Formula, Symmetry, Functional, Volume [Å³ per atom]
LiMoO4Rb, Cc, DFT (r2SCAN), 18
Mg3SSe2, P-3m1, r²SCAN+rVV10, 19
langasite Ba3Fe3O14Si2Ta, -, DFT (r2SCAN), 15
Sr4Nb2O9, P63/m, r²SCANh, 16